Calculated properties

Sr2MnFeO6 (P4/mmm, #123)
functional: PW91
density of states within about 0.2 eV of the Fermi energy: 0.213 states/eV per atom
spin polarisation near the Fermi level: 46.47 %
maximum site-projected spin moment: 3.076 Bohr magnetons

beta′-AuZn
functional: r2SCAN+rVV10
density of states within about 0.2 eV of the Fermi energy: 0.227 states/eV per atom
average Fermi velocity: 15.26 10⁵ m/s

CaCdCl4 (C2/m)
functional: r2SCAN meta-GGA
remark: doubtful
orientationally averaged effective hole mass (harmonic average): 1.528 m₀

bulk Janus 3R-MoSSe, (0001) in-plane biaxial strain of -2%
functional: DFT (PBE)
m_e*: 0.49 m₀